Computed values

formula  space group  case  functional  remark  result
layered hexagonal Al0.75Sc0.25N, held flat, with Hf substituted on 6.25% of cation sites and 2.08% of cation sites left vacant for charge compensation  -  -3% biaxial strain relative to the wurtzite phase's (0001) plane, one Al32Sc12Hf3N48 SQS cell  HSE06 on r²SCAN+rVV10 geometries  this method missed its lab check  computed VBM–CBM gap (counting any defect levels) 2.92 eV
(100)-oriented Si0.5Ge0.5 in the 2×1 dimer reconstruction with one chemisorbed H at every dimer atom  -  C atom (in C2H6Al; bonded to 3 H and Al; one of 2 alike) of the adsorbed product of the step Si-H* + AlMe3 → Si-AlMe2* + CH4, coverage 0.82 × 10¹⁴ cm⁻²  HSE06 ΔSCF on r²SCAN+rVV10 geometries  its lab check passed, but had no case like this; one random arrangement of the alloy; the product may have lower forms  C 1s core ionization energy (relative to the vacuum level of the surface with no adsorbate, calibrated using one experimental peak) 288.52 eV
Ru-doped Σ9 (114)[1-10] symmetric tilt grain boundary of fcc Ir  -  area per solute atom of 1.25 nm²  r²SCAN  not checked against measurements; the parted cell's thin grains changed as it relaxed  FS segregation energy with the solute in its most stable site on either fracture surface, substitutional site in bulk Ir as zero (negative = bound) -0.11 eV
ZnInGaO4  R3m  substitutional vanadium on the In site, ordered model, q = +2, n_def = 1×10²⁰ cm⁻³, without phonon-carrier scattering  PBEsol (partly with r²SCAN force constants) + T-matrix and Boltzmann transport  the same calculation in r2SCAN missed its lab check on dopants that give free carriers; the defect's scattering is probably a little low; the change in the bonds probably reaches beyond the atoms calculated; the real, disordered material conducts heat much less well  ⟨τ_ph-def⁻¹⟩ at 1.5 THz (IFC perturbation only) 8.2 ns⁻¹; ⟨τ_ph-def⁻¹⟩ at 2 THz (IFC perturbation only) 41 ns⁻¹
one adsorbed platinum atom at a step with a triangular microfacet (B type) on the (0001) surface of cobalt  -  -  r²SCAN+rVV10  the adatom is metastable, as it's lower once it enters or rearranges the surface  E_step − E_terrace (adatom at the lower step edge) -1.010 eV
gaseous Fe(CO)3(OH2)  -  name: aquatricarbonyliron  G0W0@ωB97X-D3(BJ)//ωB97X-D3(BJ)  not checked against measurements  IE of occupied level 13, numbered from the top with degenerate levels merged 17.2 eV; IE of occupied level 14, numbered from the top with degenerate levels merged 18.1 eV; IE of occupied level 15, numbered from the top with degenerate levels merged 18.5 eV; IE of occupied level 16, numbered from the top with degenerate levels merged 21.0 eV; IE of occupied level 17, numbered from the top with degenerate levels merged 34.1 eV
CH3 on CH2CHCHCH2/Ru(0001) at a precoverage of 2.0 CH2CHCHCH2/nm²  -  1.02 nm² surface supercell  rev-vdW-DF2  this method missed its lab check on clean surfaces  adsorption energy (negative values indicate binding) -2.27 eV; ΔE_ads relative to the clean surface (positive = weaker adsorption) 0.22 eV
bare hexagonal La2O3(0001)  -  reaction LaCl3(NH3)2* + 3 H* (on O) → La vacancy holding 3 H + LaCl3(NH3)2(g) at a top La atom (originally bonded to 6 O), 1.20 nm² cell  r²SCAN+rVV10  not checked against measurements; a state may be metastable  etch product desorption energy 4.21 eV
monoclinic ZrO2  P2_1/c  nearest-neighbor Ta_{Zr}–H_{i} pair, charge +1, spin 1/2, about C1 symmetry, nucleus: Zr with 7 O at 2.05 to 2.26 Å, 3.54 Å from the atom with the most spin  r²SCAN on HSE06 geometries  not checked against measurements; this charge is never the stable one  ⁹¹Zr nuclear quadrupole coupling constant (NQCC) -21.8 MHz
niobium (110) surface, bare before adsorption, with 13.0 × 10¹⁴ S atoms/cm² adsorbed  -  removal of one surface atom as Nb(g), surface unit cell of 0.92 nm²  RPBE//r²SCAN+rVV10  not checked against measurements; a rebuilt layer, which a real surface needn't reach; an upper bound  ΔE_removal at the most favorable site found, with any ligands drawn from the surface 7.20 eV
the reaction Co(CH3N(CH2)CH2CH2N(CH3)CH3)* → Co* + CH3N(CH2)CH2CH2N(CH3)CH3* on Al/Co-terminated CoAl(110) precovered with 2.2 I per nm²  -  0.91 nm² cell  harmonic transition-state theory on rev-vdW-DF2  this method missed its lab check on clean surfaces' barriers; the barrier may be too high, as the path starts above the reactants' lowest state; only an estimate, as no saddle converged  log10 k_fwd (s⁻¹) at 200 °C -3.5; log10 k_fwd (s⁻¹) at 300 °C -0.6; log10 k_fwd (s⁻¹) at 400 °C 1.4; log10 of the site-normalized backward rate constant in s⁻¹ at unit coverages, 300 °C 2.5
V_O near the interfaces of a Hf0.5Zr0.5O2/SiO2 bilayer on Si(001)  -  2.6 Å inside the a-SiO2 layer, measured from interface 4 at the lower Si (001) face, site with 2 Si neighbours  HSE  one site in one model; one charge is only metastable; includes a wider rearrangement of the stack; not converged with the cell's size; this method missed its lab check  (+1/0) charge transition level above the Si VBM -1.07 eV; E_CBM(Si) − ε(+1/0) 2.19 eV; defect level (+1/0) above E_V of a-Hf0.5Zr0.5O2 2.22 eV; CTL (+1/0) depth below the a-Hf0.5Zr0.5O2 CBM 3.09 eV; defect level (+1/0) above E_V of a-SiO2 2.74 eV; CTL (+1/0) depth below the a-SiO2 CBM 4.73 eV